Computed values

At the r2SCAN+rVV10 level, Ti-site-substituted CaTiO3 in the perovskite structure (2 Zr per 8 f.u.) (single SQS, relaxed to zero stress) (remark: not checked against measurements) shows a formation energy relative to 0.75 perovskite CaTiO3 + 0.25 perovskite CaZrO3 of 68.5 meV per formula unit.